Simulation summary

LC-ωPBE-D3(BJ)/SMD//B3LYP-D4 gives Ge-Ge bond cleavage in Ge(GeH₃)₃-GeH₃ (a cluster model of germanium) by NH₂O⁻ in aqueous solution (3 more waters included explicitly, 1 mol dm⁻³ etchant, proceeds directly with no adduct) (remark: this method missed its lab check; ωB97M-V's barriers for Ge and SiGe are far above those from measured etch rates) a Gibbs energy of activation at 25 °C taken as the largest increase from the reactants or any preceding minimum of 142.2 kJ/mol and a log10 k (Eyring, per bond, k in s⁻¹, 25 °C, 1 M etchant) of -12.1.
HSE gives the C interstitial near the Al₂O₃/4H-SiC(0001) interface (Al₂O₃/4H-SiC(000-1) C-face interface 2, 4.0 Å into the amorphous Al₂O₃, neighbours 1 Al, 2 O at q = +2 and 5 Al at q = -4) (remark: one site in one model; includes a wider rearrangement of the stack; not converged with the cell's size; this method missed its lab check) a U_eff (q = +1) of -0.48 eV.
r2SCAN+rVV10 gives SiGeSeTe in SnS-type monolayer form, Si and Se up, Ge and Te down (second-lowest form kept from a search in a 2×2 cell, on the polar form's lattice, space group P1) (remark: not checked against measurements; only roughly relaxed, and may have returned to the polar or another known form) a magnitude of ΔV across it of 0.22 V and a height difference h between the uppermost and lowermost atomic planes of 3.52 Å.
binary-encounter-Bethe (BEB) theory on Hartree-Fock orbitals with an ωB97M-V threshold predicts that gaseous BMe(NMe2) (name: (dimethylamido)(methyl)boron) (remark: this method missed its lab check) has a maximum total electron-impact ionization cross section of 12.7 Å².